Calculated properties

Crystal  Symmetry  System  Theory  Remark  Surface energy γ [J m-2]
CdCaGe (11-21)  P-62m, #189  -  DFT-r2SCAN  -  0.84
Bi2La4O (001)  I4/mmm, #139  -  DFT-r2SCAN  -  0.40
Ti5SiSb2 (110)  I4/mcm, #140  -  DFT-r2SCAN  -  1.46
Ga5Ir2Sc5 (031)  Immm, #71  -  DFT-r2SCAN  -  1.49
LiB6C (120)  Amm2, #38  -  DFT-r2SCAN  -  3.17
Cs3P7  P41  (210) surface  DFT-r2SCAN  -  0.18
CoTa4C2 (10-12)  P63/mmc, #194  -  DFT-r2SCAN  perhaps lowered by a distortion  2.67
ScNi4P2  P42/mnm  (221) surface, no spin  DFT-r2SCAN  -  1.78